Calculated properties

1. Ag5 Br2 Cl5 in #2: r²SCAN+rVV10 formation energy per atom -0.57 eV atom⁻¹
2. intermetallic V6Mo5Ru in #71: DFT (r2SCAN) formation energy per atom -0.21 eV atom⁻¹
3. C12H6O4S4 in P21/c: r²SCAN+rVV10 formation energy per atom -0.09 eV atom⁻¹
4. intermetallic AgZn5Ga2 in #139: DFT (r2SCAN) formation energy per atom 0.07 eV atom⁻¹
5. K10Po4Se in I4/m: r²SCAN+rVV10 formation energy per atom -1.10 eV atom⁻¹
6. intermetallic Sc3ZrCo8 in #160: DFT (r2SCAN) formation energy per atom -0.26 eV atom⁻¹
7. V2Pd6Cu in Fmmm: DFT (r2SCAN) formation energy per atom -0.24 eV atom⁻¹
8. SbAs2 in C2/m: r²SCAN+rVV10 formation energy per atom 0.08 eV atom⁻¹